formula & symmetry & functional & result \\
\hline
CaBi2O6Te & R3, rhombohedral & r2SCAN & C11 104 GPa; C12 86.6 GPa; C13 22.5 GPa; C33 31.2 GPa; C44 30.3 GPa; C14 -5.6 GPa \\
Ir3Fe & Pmmm, orthorhombic & r2SCAN & C44 180 GPa; C55 97.7 GPa; C66 220 GPa \\